Simulation summary

Task: estimate the r²SCAN result for the (001) surface of Mg4VO5 (I4/m) (4.2 Å film) (remark: not the ground state).
Answer: ionization potential 1.93 eV